1. a Ge dangling bond (backed by two Ge and one O) near the interface of Al2O3 on Ge(001), 0.3 Å into the Ge from interface 2, the lower (001) face of Ge against Al2O3, total charge 0, reaction: Ge-H + HF → Ge-F + H2: r2SCAN+rVV10 (remark: one path at one site in one model; the reactants have a lower arrangement; not checked against measurements) relative energy of the initial configuration (zero: neutral passivated defect alone + gaseous HF) -0.07 eV
2. Ge dangling bond backed by two Si and one Ge near the interface of SiO2 on relaxed Si0.25Ge0.75(001), 0.9 Å into the Si0.25Ge0.75 from interface 1, total charge 0, reaction: Ge-H + HF → Ge-F + H2: HSE06 hybrid DFT (remark: one path at one site in one model; an end point may not be fully relaxed; not checked against measurements) relative energy of the initial configuration (zero: neutral passivated defect alone + gaseous HF) -0.10 eV, energy of the activated complex (ref. charge-neutral passivated site alone and free HF) 1.76 eV, E_FS relative to isolated neutral passivated site + HF(g) 0.79 eV, ΔE of reaction, isolated reactants to isolated products -0.18 eV
3. Si DB (back-bond neighbors: 1 Ge, 1 O, 1 Si) near the SiO2/strained Si0.5Ge0.5(001) interface (in-plane lattice constant of Si), 0.7 Å into the Si0.5Ge0.5 from interface 2, total charge 0, reaction: Si-H + HF → Si-F + H2: r2SCAN meta-GGA (remark: one path at one site in one model; not checked against measurements) relative energy of the initial configuration (zero: neutral passivated defect alone + gaseous HF) -0.01 eV, energy of the activated complex (ref. charge-neutral passivated site alone and free HF) 1.19 eV, ΔE of reaction, isolated reactants to isolated products -1.12 eV
4. As_2O≡Ga• centre near the interface of Al2O3 on Ga-terminated GaAs(001), 0.8 Å into the GaAs from interface 1, the upper cation-terminated (001) face of GaAs against Al2O3, total charge 0, reaction: among the atoms of Ga-H + HF, a step that breaks Ga-H, Al-O, Al-O, O-Al and F-H and forms Ga-O, O-Al, O-Al, Al-F, Al-F, Al-O, Al-O and H-H: HISS (remark: one path at one site in one model; the start was held apart, and is no minimum; not checked against measurements) relative energy of the initial configuration (zero: neutral passivated defect alone + gaseous HF) 0.79 eV
5. Si dangling-bond defect of the Si_2O≡Si type near the interface of HfSiO4 on Si(001), 0.7 Å into the Si from interface 1, the upper (001) face of Si against HfSiO4, total charge 0, reaction: Si-H + HF → Si-F + H2: HSE06 hybrid DFT (remark: one path at one site in one model; not checked against measurements) relative energy of the initial configuration (zero: neutral passivated defect alone + gaseous HF) 0.24 eV, energy of the activated complex (ref. charge-neutral passivated site alone and free HF) 0.86 eV, E_FS relative to isolated neutral passivated site + HF(g) -0.74 eV, ΔE of reaction, isolated reactants to isolated products -1.07 eV